Within r2SCAN+rVV10, monoclinic Ti<sub>2</sub>BC(100) surface (P2<sub>1</sub>/m, no. 11) (13.1 Å film) is found to have a mean density of states in a window of roughly ±0.2 eV centred on E<sub>F</sub> of 0.276 states/eV per atom.

A two-dimensional crystal of rhombohedral NbSe<sub>2</sub> (R-3m, no. 166) (2 layers) was studied in DFT-LDA, where its mean density of states in a window of roughly ±0.2 eV centred on E<sub>F</sub> equals 0.589 states/eV per atom.

Within DFT-LDA, the (010) surface of CoNi2Al3 (P21/m) (4.0 Å film) is found to have a mean density of states in a window of roughly ±0.2 eV centred on E<sub>F</sub> of 0.826 states/eV per atom.

hcp Os was studied in DFT (PBEsol), where its mean density of states in a window of roughly ±0.2 eV centred on E<sub>F</sub> equals 0.584 states/eV per atom and its mean magnitude of the group velocity on the Fermi surface equals 8.024 10⁵ m/s.

Within DFT (PBE), monoclinic ordered TiGe<sub>0.5</sub>Si<sub>1.5</sub> (C2, no. 5) is found to have a mean density of states in a window of roughly ±0.2 eV centred on E<sub>F</sub> of 0.377 states/eV per atom.

orthorhombic TiWSi<sub>4</sub>(110) surface (F222, no. 22) (8.0 Å film) was studied in DFT (PBE), where its mean density of states in a window of roughly ±0.2 eV centred on E<sub>F</sub> equals 0.490 states/eV per atom.

tetragonal RbFe<sub>2</sub>Bi<sub>2</sub>(101) surface (I4/mmm, no. 139) (3.5 Å film) was studied in DFT (PBE), where its mean density of states in a window of roughly ±0.2 eV centred on E<sub>F</sub> equals 0.645 states/eV per atom, its spin polarization near the Fermi level equals -39.96 % and its max. atomic spin moment m<sub>s</sub> equals 2.666 μ_B.

The (010) surface of IrNiGe2 (P21/m) (7.2 Å film) was studied in DFT (r2SCAN), where its mean density of states in a window of roughly ±0.2 eV centred on E<sub>F</sub> equals 0.520 states/eV per atom.